{"formula": "low-density amorphous InGaZnO₄ (5.24 g/cm³)", "case": "Ga atom (bonded to 4 O; 3.69 Å from the defect) at an O vacancy (charge 0; the missing O was bonded to 2 Ga and 1 Zn; nearest metals Ga at 1.5 Å, Ga at 1.6 Å, Zn at 1.9 Å, Zn at 3.1 Å and Ga at 3.7 Å)", "xc": "DFT (r2SCAN)", "remark": "such values missed their lab check; a learned potential made the glass", "⁷¹Ga C_Q [MHz]": -12.5, "EFG asymmetry parameter η": 0.51}